According to DFT (PBEsol), CrCu<sub>2</sub>Pd<sub>5</sub> (I4/mmm, No. 139) (at the lattice parameters of CrNi<sub>5</sub>Cu<sub>2</sub>) has an elastic constant C13 of 502.1 GPa, an elastic constant C33 of 655.3 GPa, an elastic constant C44 of 258.1 GPa, a largest spin moment on one atom of 1.812 μB, a Poisson's ratio (Hill average) of 0.359 and a longitudinal speed of sound in a polycrystal of 7.617 km/s.